Simulation summary

We ran PBEsol ΔSCF on r2SCAN geometries on an O atom (bonded to 3 Mo at 2.07 to 2.18 Å; 3.3 Å from the defect's centre; 1.3 Å outside the electrode's outer plane) at Ti on Al's site (2.3 Å into the amorphous Al2O3 from the electrode's outer plane) in a stack of amorphous Al2O3 between Mo(110) electrodes with 6.2 more O per nm² (remark: atoms' shifts narrowly missed their lab check; one small model of the interface; the stack has a lower, rebuilt form; includes a wider rearrangement of the stack; atoms move off their sites) and found that its E$_B$(O 1s, with defect) − E$_B$(O 1s, same atom without defect) is -0.37 eV, its initial-state contribution to the O 1s core-level shift relative to the same atom without the defect is 1.16 eV and its screening part of the defect-induced O 1s core-level shift (same atom, with vs. without the defect) is -1.53 eV.
We ran r2SCAN with a full core hole on an O atom (neighbours Ga at 1.88 Å (which has 4 O), Ga at 1.90 Å (4 O), Ga at 1.93 Å (4 O); 3.81 Å from the defect) at an O vacancy (charge +2; the missing O was bonded to 3 Ga; nearest metals Ga at 1.7 Å, Ga at 2.1 Å, Ga at 2.2 Å, Ga at 2.5 Å and Ga at 3.3 Å) in amorphous In-Ga mixed oxide with a molar In-to-Ga ratio of 1:5 (1 eV smearing, energy calibration from the experimental ZnO peak position) (remark: such values missed their lab check; a learned potential made the glass) and found that its oxygen K-edge XAS onset (0.25 Mb cross-section threshold) is 532.90 eV, its center of gravity of the O K-edge absorption from 528 to 548 eV is 538.55 eV, its O K-edge XANES peak energy (peak 1 of 2) is 534.6 eV and its photon energy of O K-edge absorption peak 2 of 2 is 537.0 eV.
When one Ar atom in vitreous WO$_3$ (energetically preferred site in one glass model, centered 3.17 Å from the nearest atom of the unperturbed network, closest approach Ar–O at 3.24 Å) is calculated with r2SCAN+rVV10 (remark: not checked against measurements; a learned potential made the glass; its cells are open ones, with large voids), the incorporation energy relative to the isolated gas species (negative if bound) is -0.28 eV and the change in zero-point energy on dissolution is 0.01 eV.
When an In atom (bonded to 5 O; 3.02 Å from the defect) at interstitial H (charge -1; as a hydroxyl; nearest metals In at 2.5 Å, Zn at 2.5 Å, In at 2.6 Å, In at 2.7 Å and In at 3.0 Å) in amorphous In-Zn mixed oxide with a molar In-to-Zn ratio of 2:1 is calculated with HSE06 on r2SCAN geometries (remark: such values missed their lab check, which had only other elements; a learned potential made the glass; it may ionize in a larger cell; metals trap two of the electrons, and in HSE06 such forms are almost never as stable as charge +1), the ¹¹⁵In quadrupolar coupling constant C_Q is 110 MHz.